DFT results

## bond-breaking step HCOOH* → CHOH* + O* on fluorine-precovered molybdenum (110), 7.1 F nm⁻², simulation cell of 1.12 nm² in the surface plane
rev-vdW-DF2 results
remark: the barrier may be too high, as the path starts above the reactants' lowest state; the layer rearranges into a higher form than its reference, and a lower one may exist
O-C distance in the transition state (breaking bond): 1.61 Å
magnitude of the transition state's imaginary frequency (rigid slab): 53 cm-1
net Bader charge on the adsorbate in the transition state: -0.80 e
zero-point correction to the forward barrier: -0.02 eV